Simulation summary

## NaAgSn2F10·2H2O (space group C2/m, monoclinic)
DFT-HSE06 results
theoretical direct band gap: 4.28 eV
theoretical SOC-corrected band gap: 4.22 eV